crystal; symmetry; system; functional; remark; result
In2AlCo3Ir3Sc3; Imm2, No. 44; -; HSE12s; -; theoretical band gap 0.00 eV
PtY2N2; I4/mmm, No. 139; -; GGA-PBEsol; doubtful; "resistivity from phonons at 300 K (in the basal plane) 33.06 μΩ cm; resistivity from phonons at 300 K (along c) 37.68 μΩ cm; electron-phonon coupling constant λ 0.133; electrons' mean free path at 300 K 20.09 nm"
Cu4As; I4/m, No. 87; -; SOGGA11; -; volume 13.6 Å³ per atom
Ga4PbCa3O10; P1, No. 1; -; r²SCAN; -; electron effective mass 0.43 electron masses
KBiZr2O6; P4mm; -; HSE; -; formation energy -2.65 eV per atom
Mo2W; Fd-3m, No. 227; -; HSE; -; volume 15.9 Å³ per atom
CuMgAs; P63/mmc, No. 194; -; r²SCAN; -; density of states within about 0.2 eV of the Fermi level 0.048 states/eV per atom
Na5H4Cl; Immm; -; SOGGA; -; bulk modulus 24 GPa
Sn3TiSSe7; P3m1, No. 156; -; rVV10; -; volume 25.6 Å³ per atom
W4C3; I4/mmm, No. 139; -; MS1; -; density of states within about 0.2 eV of the Fermi level 0.376 states/eV per atom
TiTaN2; P321, No. 150; on the lattice of TaMoN2; GGA-PBEsol; -; phonon-limited resistivity at 300 K 40.5 μΩ cm
GaSc2YN4; Cmmm, No. 65; -0.8% biaxial strain in the (001) plane; GGA-PBEsol; without LO-TO splitting; highest zone-center phonon 620 cm⁻¹
Cd2BeS2Te; I-4m2; -; GGA-PBEsol; -; formation energy -0.53 eV per atom
Al2Mg2Te4Se; P-3m1, No. 164; -1% uniaxial strain along [1-100]; HSE06+D3; without LO-TO splitting; highest zone-center phonon 421 cm⁻¹
WGeSi; Cmmm; -; WC; -; density of states within about 0.2 eV of the Fermi level 0.175 states/eV per atom
Ti3Pt; P63/mmc; -; GGA-PBEsol; without LO-TO splitting; highest zone-center phonon 314 cm⁻¹